Computed values

Crystal	System	Method	Remark	Result
gas-phase ion-pair process e⁻ + Ga(NCO)2 → Ga(NCO)⁺ + NCO⁻ + e⁻	-	PBE0-D3(BJ)//ωB97X-D3(BJ)	not checked against measurements	thermodynamic threshold energy at 0 K 8.41 eV
clean W(110)	reaction HfCp(OMe)3 → Hf(C5H5)(OMe)2* + OMe* (HfCp(OMe)3 = (cyclopentadienyl)trimethoxohafnium), 1.13 nm² supercell	r²SCAN+rVV10	-	dTS(Hf–O) of the bond cleaved in the reaction 3.33 Å; lower bound for the imaginary normal-mode frequency of the first-order saddle point 125 cm⁻¹
amorphous indium gallium zinc oxide with an atomic ratio of In:Ga:Zn = 5:1:3	In atom (bonded to 6 O; 3.73 Å from the defect) at an O vacancy holding one H (charge +1; as H on metal; the missing O was bonded to 2 In, 1 Ga and 1 Zn; nearest metals In at 2.0 Å, In at 2.2 Å, Zn at 2.5 Å, Ga at 2.8 Å and Zn at 3.6 Å)	HSE06 on r²SCAN geometries	such values missed their lab check, which had only other elements; a learned potential made the glass; the structure isn't a minimum in HSE06	¹¹⁵In quadrupolar coupling constant C_Q 191 MHz
H-covered Si(001)-2×1, strained by −3.0% in its plane	reaction Si3H8(g) + H* → SiH3* + Si2H6(g) (exchange with a surface group; the molecule's Si atom gives one of its own H atoms to the leaving group, and takes the surface's) at a surface Si atom, 2.22 nm² cell	ωB97M-V//r²SCAN+rVV10 with a CCSD(T) cluster correction	not checked against measurements; a higher saddle may lie on the way; a lower path may exist	transition-state energy relative to the adsorbed state 2.09 eV; ETS relative to separated reactants 1.56 eV; ΔE‡_rev (adsorbed products) 2.23 eV; overall barrier height, largest energy difference between any state and a later, higher one, counting desorption 2.09 eV
amorphous indium gallium zinc oxide with an atomic ratio of In:Ga:Zn = 4:1:1	O atom (bonded to 4 In; 2.98 Å from the defect) at an O vacancy holding one H (charge +1; as H on metal; the missing O was bonded to 3 In and 1 Zn; nearest metals In at 2.0 Å, In at 2.2 Å, Zn at 2.3 Å, In at 2.4 Å and Zn at 3.2 Å)	HSE06 on r²SCAN geometries	such values missed their lab check; a learned potential made the glass	C_Q (e²qQ/h) of ¹⁷O -1.34 MHz
MoPt2-type VNi2	cell setting with a < b < c	PBEsol + Boltzmann transport with electron-phonon scattering	the same calculation in r2SCAN missed its lab check on Hall coefficients for a constant mean free path; so anisotropic that a polycrystal's value can lie far from the mean	ordinary RH at 295 K (H ∥ a, low-field limit, negative if electron-like) 1.31 ×10⁻¹⁰ m³/C; ordinary RH (B ∥ b, B → 0, 295 K) 0.422 ×10⁻¹⁰ m³/C; ordinary part of the weak-field Hall coefficient at 295 K for H//c (RH < 0 if electron-like) 1.59 ×10⁻¹⁰ m³/C; orientationally averaged weak-field ordinary Hall coefficient at 295 K 1.11 ×10⁻¹⁰ m³/C; μ_Hall (295 K, e-ph scattering only, from direction-averaged quantities) 8.1 cm²/Vs
amorphous Al2O3 surface with an OH density of 7.2 nm⁻²	reaction [C4H4N]* + MoCl5 → Cl* + [C4H4N]MoCl4 at a full inhibitor layer of pyrrole (bound by pyrrole + OH* → C4H4N* + H2O; 2.7 per nm²), 1.11 nm² supercell	HSE06-D3(BJ)//r²SCAN+rVV10	not checked against measurements; one patch of a glass that a learned potential made; the slab has a lower form	overall energy change of reaction from isolated reactants to isolated products 0.16 eV
a-InGaZnO4 (cooling rate 3 K/ps)	O atom (bonded to 2 In and 1 Ga; 3.21 Å from the defect) at an O vacancy (charge 0; the missing O was bonded to 1 In and 2 Ga; nearest metals Ga at 1.5 Å, Ga at 1.7 Å, In at 2.4 Å, In at 3.2 Å and Ga at 3.6 Å)	r²SCAN	such values missed their lab check; a learned potential made the glass	C_Q (e²qQ/h) of ¹⁷O 5.75 MHz; EFG asymmetry parameter η 0.04
gas-phase dissociative electron attachment e⁻ + PH(NMe2) → P(NMe2)⁻ + H	-	CCSD(T)//ωB97X-D3(BJ)	not checked against measurements	thermodynamic threshold energy at 0 K 2.48 eV
amorphous indium gallium zinc oxide with an atomic ratio of In:Ga:Zn = 2:2:1	In atom (bonded to 6 O at 2.06 to 2.32 Å), defect-free, melt-quenched sample 3	r²SCAN with semicore states	such values missed their lab check, which had only other elements; a learned potential made the glass	¹¹⁵In quadrupolar coupling constant C_Q -282 MHz
wurtzite-type AlN with indium on 8.33% of the cation sites, filling adjoining basal planes sequentially	no external stress, supercell composition Al44In4N48	LDA	the same calculation in r2SCAN+rVV10 missed its lab check	ε∞ (E ⊥ c) 4.65; electronic contribution-only relative permittivity ε∞,33, 3 ∥ c 4.89
α-cristobalite SiO2(101) slab with a single-silanol surface coverage of 4.9 per nm²	ordered monolayer of the aminosilane C10H17NSi (O-H* + R-SiMe2(NMe2) → O-SiMe2R* + HNMe2, R = phenyl), molecular coverage 2.45 nm⁻², 2 per periodic cell	BEEF-vdW on rev-vdW-DF2 geometries	this kind of calculation missed its lab check; such changes were mostly too negative	change in work function after coating, taken as the vacuum-level step with band bending neglected -0.79 eV